According to r²SCAN, intermetallic Mn2CoIr [No. 123] has an atomic volume of 13.0 A^3/atom.
According to r²SCAN, SrScCoRuAg [No. 1] has an atomic volume of 21.5 A^3/atom.
According to r²SCAN, MgPdC (magnesium palladium carbide) [No. 143] has an atomic volume of 12.5 A^3/atom.
According to r²SCAN, AlSiTe3 [No. 162] has an atomic volume of 30.6 A^3/atom.
At the r²SCAN+rVV10 level, CaAlC2 (calcium aluminum carbide) [No. 1] shows an atomic volume of 13.2 A^3/atom.
At the r²SCAN level, Ti2Si5 [P-4m2] shows an atomic volume of 15.0 A^3/atom.
At the r²SCAN level, intermetallic FeIr2Zn [No. 225] shows an atomic volume of 13.4 A^3/atom.
According to r²SCAN+rVV10, Sc3MgPtP5 (scandium magnesium platinum phosphide) [No. 8] has an atomic volume of 17.9 A^3/atom.
At the r²SCAN+rVV10 level, HgZn2O3 (mercury zinc oxide) [No. 36] shows an atomic volume of 13.3 A^3/atom.
According to r²SCAN+U, MgCoPdO3 (magnesium cobalt palladium oxide) [No. 10] (ISPIN = 1) has an atomic volume of 10.0 A^3/atom.
At the r²SCAN level, intermetallic KTiCd5 [No. 156] shows an atomic volume of 24.2 A^3/atom.
According to r²SCAN, CaPt3P2F2 [No. 7] has an atomic volume of 15.7 A^3/atom.